First-principles data

formula  space group  case  method  ⁶⁹Ga quadrupolar coupling constant CQ [MHz]  net spin within the atom's Voronoi cell [electrons]
wurtzite GaN  P63mc  Rh on Ga's site, charge -1, spin 3/2, about C3v symmetry, nucleus: Ga with 4 N at 1.95 Å, 5.19 Å from the atom with the most spin  PBEsol on HSE06 geometries  -0.64  0.004
beta-gallium oxide  -  defect pair of titanium at the gallium position and the hydrogen interstitial, charge +1, spin 1/2, on the Ga site with 6 O at a mean 2.00 Å, about C1 symmetry, nucleus: Ga with 4 O at 1.83 to 1.88 Å, 3.46 Å from the atom with the most spin  DD-PBE0 on HSE06 geometries  17.7  0.001